First-principles data

YZnRhGe2 (I-4m2), neutral Rh vacancy, 25-atom cell, from the pure elements; MACE-MPA-0 (machine-learned potential); ΔEf 1.39 eV
LaAl3O6 (C2/c), (001) surface, 8.2 Å film; r2SCAN+D3(BJ)-ATM; ionisation energy 6.12 eV
Ag3Cu4 (R3), Pd substituting for Cu (site 1 of 2), 1 in 16; r2SCAN meta-GGA; average DOS within approximately ±0.4 eV of the Fermi level 0.277 states/eV per atom
Fe2CoNiGe8 (Immm); r2SCAN meta-GGA; Ni–neighbour distance averaged over the 6 closest atoms 2.333 Å
La2Pd4AgSi3 (P-4m2), Al incorporated on the Si sublattice (4-fold site), sublattice concentration 1/12; HSE06 hybrid DFT; substitution energy E_sub -0.20 eV
TaRuCoPt (Pmmm), Fe incorporated on the Co sublattice, sublattice concentration 1/8; MS-B86bl; average DOS within approximately ±0.4 eV of the Fermi level 0.627 states/eV per atom; spin polarisation near the Fermi level 0.19 %; net spin magnetisation per cell 7.404 μB; largest local spin magnetic moment μ_spin 2.108 μB
V7Ge (I4/mmm), neutral Ge vacancy, 32-atom cell, Ge-rich growth conditions; DFT-LDA (remark: doubtful: it includes the strain energy of another functional's geometry); ΔEf 4.29 eV
ScHfAu4 (P4/mmm); PET-OMAD-S (machine-learned potential); modulus of rigidity (Hill average) 48.73 GPa; aggregate Young's modulus Y (VRH) 131.4 GPa; stiffness matrix element C11 168.1 GPa; stiffness matrix element C12 146.2 GPa; stiffness matrix element C13 102.5 GPa; stiffness matrix element C33 271.1 GPa
TiNiSi4 (C2/m), neutral Ni-on-Si antisite defect (next to 3 Si and 4 Ti), supercell size: 36 atoms, reference: pure elements; HSE06 hybrid DFT (remark: doubtful: it includes the strain energy of another functional's geometry); ΔEf 0.56 eV
ordered Hg0.25Zn0.75O (Pmn21), F incorporated on the O sublattice (site 2 of 3), sublattice concentration 1/16; HSE06 hybrid DFT (remark: doubtful); calculated max. energy gap near EF 1.031 eV
TaCrB4 (P6/mmm), (11-20) slab, 6.1 Å thick film; DFT (PBEsol); nearest-neighbor distance averaged over all atoms 1.918 Å; slab thickness between the outermost nuclei 4.573 Å; minimum atomic pair distance r_min 1.727 Å
titanite-type CaGe2O5 (C2/c); r2SCAN meta-GGA; calculated max. energy gap near EF 3.471 eV; calculated HOMO-LUMO energy gap ΔEHL 3.471 eV